DFT results

Compound; Symmetry; System; Theory; Remark; Result
aqueous oxidation of the Ge-H bond of GeH(SiH3)2-H (a SiGe cluster model) by H2O2 with NH3; -; one-step oxidation by 1 molar preassociated etchant with 3 added explicit waters; ωB97M-V/SMD//B3LYP-D4; "this method missed its lab check; B3LYP-D4 and ωB97M-V disagree, so the saddle may be misplaced; probably too high, as this functional overestimates saddles with a long O-O bond; ωB97M-V's barriers for Ge and SiGe are far above those from measured etch rates"; "gas-phase electronic contribution to ΔG‡ at 25 °C 121.8 kJ/mol; implicit solvation contribution to the free energy barrier at 25 °C -14.6 kJ/mol; ΔZPE term of the free-energy barrier ΔG‡ at 25 °C -4.0 kJ/mol; thermal enthalpy term in the activation free energy at 25 °C 2.2 kJ/mol; entropy term (-TΔS) of the free energy barrier at 25 °C 48.6 kJ/mol"
the gas-phase dissociative electron attachment e⁻ + PdCpH → PdCp + H⁻; -; -; B2GP-PLYP-D3(BJ)//ωB97X-D3(BJ); "not checked against measurements; a structure keeps a stray imaginary mode"; thermochemical threshold Eth(0 K) 2.05 eV
fluorinated monoclinic ZrO2(001), with 7.5 bridging F per nm², after replacing 1.9 O per nm² by 2 F each; -; 1.07 nm² cell; rev-vdW-DF2//r2SCAN+rVV10; a rebuilt layer, which a real surface needn't reach; surface-modification-induced change in vacuum level relative to the electrostatic potential at the slab center 0.60 eV
[TeO(H2PO4)2(OH)3]⁻ in aqueous solution; -; "octahedral, singlet, ligand bound by 2 phosphoryl O, protonated at phosphoryl O ×4; ligand, in any protonation state: phosphate"; ωB97M-V/SMD//B3LYP-D4 with no outer waters; -; "lowest Wiberg bond order from Te to the ligand's phosphoryl O 0.42; max. Wiberg bond order Te···O (ligand phosphoryl) 0.45; WBI(Te–O_oxo) 0.82; lowest Te–OH Wiberg bond index 0.62; Te–OH Wiberg bond order (highest value) 0.66"
bare m-HfO2(-111); -; band of the antisymmetric deformation of CH3 bonded to N (8 modes per cell) at the reacting site after the step SiMe2(NMe2)2 → SiMe2(NMe2)* + NMe2*, cell area 1.3 nm²; r2SCAN+rVV10; "not checked against measurements; the product may have lower forms"; IR intensity per cell from the dynamic dipole normal to the surface 14 km/mol
amorphous InGaZnO4 with 6.9 OH per nm²; -; band of the Ga-O stretch of OH bonded to Ga and Hf (one mode per cell) at the reacting site after the step O-H* + HfCl4 → O-HfCl3* + HCl, 1.2 nm² cell; PBEsol; "such values missed their lab check in r2SCAN+rVV10; one small patch, and a learned potential made the glass; the product may have lower forms"; harmonic frequency ω 487 cm⁻¹
Si2CN4; Aea2; Mo atom occupying a C lattice site; r²SCAN; -; "minimum Mo–N interatomic distance in charge state -1 1.76 Å; Mo off-site displacement, q = -1 1.23 Å; minimum Mo–N interatomic distance in charge state -2 1.76 Å; Mo off-site displacement, q = -2 1.31 Å; minimum Mo–N interatomic distance in charge state -3 1.78 Å; Mo off-site displacement, q = -3 1.26 Å"
a-SiCN:H with 21 at.% H (modeled as Si46N32C26H28); -; reaction Si-C + H2 → Si-H + H-C of one molecule with one Si-C bond, at one 2.03 Å bond picked for a low transition state, with the attacked Si bonded to 2 N and 2 C, and the leaving C to 4 Si at angles of 112°, 121° and 131° to the bond, in the product; r2SCAN+rVV10; the glass is a bond-switching model; "Bader charge on Si at the site of attack 2.89 e; QTAIM charge of the leaving C atom -1.98 e; net Bader charge on the reacting molecule's attacking H -0.66 e; Bader charge q(H) of the transferred atom -0.02 e"